At the DFT (r2SCAN) level, LuCu2 (space group Imma, No. 74) (remark: not checked against measurements) shows an aa component of the squared intraband plasma frequency, (ħω_p,aa)² of 37.9 eV², a squared Drude plasma frequency (ħω_p)² along b of 20.4 eV² and a (ħω_p,c)² of 17.7 eV².
According to RPBE, tetragonal molybdenum monoboride (remark: not checked against measurements) has an aa component of the squared intraband plasma frequency, (ħω_p,aa)² of 31.9 eV² and a (ħω_p,c)² of 21.2 eV².